Computed values

compound, space group, system, functional, result
SnCaSr₂BaSeS₄, No. 31, -, r²SCAN+rVV10, formation enthalpy -2.0 eV atom⁻¹
CdHgMgCs₂Te₄, No. 23, -, r²SCAN+rVV10, average volume per atom 38 Å3/atom
Ni₂S₃O₁₂, No. 148, -, r²SCAN+U, ρ 3.23 g/cc; decomposition energy ΔE_d (compound minus competing phases) 79 meV per atom
W₂BaN₄, No. 25, NSP calculation, r2SCAN meta-GGA, average volume per atom 15 Å3/atom
Ga₅Se₆, No. 147, -, HSE06 hybrid DFT, average volume per atom 27 Å3/atom
BN, No. 216, carriers: holes, "full matrix elements in PBEsol, on HSE06's bands", μ_h from full matrix elements 360 cm2/V·s
HgPoS₂, No. 166, -, optB86b-vdW, average volume per atom 28 Å3/atom
hexagonal VB₂, -, spin-orbit: if heavy, anisotropic Eliashberg theory in r²SCAN, r2SCAN superconducting critical temperature from the anisotropic Eliashberg equations with any spin–orbit coupling (SOC) correction applied 0.4 K